Simulation summary

* cubic perovskite CaHfO$_3$, 3 GPa: r2SCAN meta-GGA (remark: doubtful) hole mass (harmonic mean over directions) 1.253 m_e
* MgZrTa$_2$O$_8$ (#3): DFT (PBEsol) hole mass (harmonic mean over directions) 2.155 m_e, shear modulus (Hill average) 69.37 GPa, Young's modulus (Hill average) 182.6 GPa, Poisson's ratio (Hill average) 0.316, longitudinal speed of sound in a polycrystal 5.970 km/s
* KLaBiTaO$_6$ (#99): DFT (PBE) hole mass (harmonic mean over directions) 0.878 m_e
* Hf$_2$SnO$_6$ (#164), 2.5 GPa: DFT (PBEsol) hole mass (harmonic mean over directions) 0.969 m_e
* WMoO$_6$ (#103): DFT-LDA (remark: doubtful) hole mass (harmonic mean over directions) 1.790 m_e
* CdHgZn3S5 (R3m), +1.6% biaxial strain in the (0001) plane: r2SCAN meta-GGA hole mass (harmonic mean over directions) 0.419 m_e, energy relative to the unstrained cell 3.891 meV/atom, mean in-plane stress, positive in tension 1.832 GPa
* GaBNAs (#187): r²SCAN+D4 hole mass (harmonic mean over directions) 0.112 m_e
* GeSiO$_4$ (#3), keeping the SnSiO$_4$ lattice: DFT (PBEsol) hole mass (harmonic mean over directions) 3.485 m_e
* Mn$_2$ZrTiO$_6$ (#146): DFT (PBE) (remark: doubtful) hole mass (harmonic mean over directions) 3.805 m_e
* K$_2$NaNb$_3$S$_9$ (#156): DFT (PBE) hole mass (harmonic mean over directions) 0.686 m_e
* Ba$_4$MgZr$_5$O$_{15}$ (#65): DFT (PBE) (remark: doubtful) hole mass (harmonic mean over directions) 2.060 m_e
* CuAu-ordered GaAlAs$_2$: DFT-LDA hole mass (harmonic mean over directions) 0.155 m_e
* CaH$_{12}$O$_6$Br$_2$ (#150), ε_[0001] = +0.5%, uniaxial: LAK (remark: doubtful) hole mass (harmonic mean over directions) 1.356 m_e
* MgZn3S3Te (P3m1): LAK hole mass (harmonic mean over directions) 0.342 m_e
* CuGaSTe (#24), ε$_{biax}$ = -2.4% in the (010) plane, all other strains zero: PBE+D3(BJ) hole mass (harmonic mean over directions) 0.162 m_e, energy relative to the unstrained cell 11.72 meV/atom, mean in-plane stress, positive in tension -3.830 GPa
* BaCaTi$_2$O$_6$ (#225), keeping the BaSrTi$_2$O$_6$ lattice: DFT (PBEsol) (remark: doubtful) hole mass (harmonic mean over directions) 1.150 m_e
* Hf$_2$Sn$_2$S$_7$Se (#8): DFT (PBEsol) (remark: doubtful: the gap is so narrow that the bands may be inverted) hole mass (harmonic mean over directions) 0.335 m_e
* R-phase BiFeO$_3$: WC hole mass (harmonic mean over directions) 2.746 m_e, largest spin moment on one atom 3.563 μB [experiment: ordered moment = 3.8 μB (for Fe, approximate)]
* Pb$_2$SSe, nanosheet, in-plane strain: +0.5%, biaxial: vdW-DF-cx (remark: doubtful) hole mass (harmonic mean over directions) 0.181 m_e
* GeSi$_7$ (#160): DFT-LDA hole mass (harmonic mean over directions) 0.202 m_e
* wolframite-type ScTaO$_4$, +3% axial strain along [001] at fixed cross-section: r2SCAN meta-GGA hole mass (harmonic mean over directions) 2.974 m_e, uniaxial stress, positive in tension 9.359 GPa
* BeHg$_3$Zn$_2$Te$_6$ (#8): r2SCAN meta-GGA hole mass (harmonic mean over directions) 0.133 m_e
* CdI2, sheet, -2% biaxial strain in its plane: r2SCAN meta-GGA (remark: doubtful) hole mass (harmonic mean over directions) 0.716 m_e
* SrPbTi2O6 (P4/mmm), +2.4% biaxial strain in the (001) plane: r2SCAN meta-GGA (remark: doubtful) hole mass (harmonic mean over directions) 1.706 m_e